Computed values

Formula; Case; Method; Remark; Result
InGaZnO4 (amorphous, quench rate = 270 K/ps); "In atom (bonded to 5 O; 3.70 Å from the defect) at an O vacancy holding two H (charge 0; as two H on metals; the missing O was bonded to 3 Zn; nearest metals Zn at 1.6 Å, Zn at 2.1 Å, Zn at 2.3 Å, Zn at 3.1 Å and In at 3.7 Å)"; LAK on r2SCAN geometries; "such values missed their lab check, which had only other elements; a learned potential made the glass"; quadrupole coupling C_Q of ¹¹⁵In -151 MHz
low quartz (silicon(IV) oxide); O–C complex (O_i–C_Si), charge 0, atom: Si with 4 O at 1.61 to 1.66 Å, 2.7 Å from the defect; r2SCAN ΔSCF; "such values missed their lab check; the frozen core may make Si's shifts 10 to 20% too large"; "core-level Si 2p binding-energy shift (relative to the perfect crystal) 0.27 eV; initial-state part of the Si 2p shift (relative to the perfect crystal) 0.37 eV; final-state (screening) part of the Si 2p shift (relative to the perfect crystal) -0.10 eV"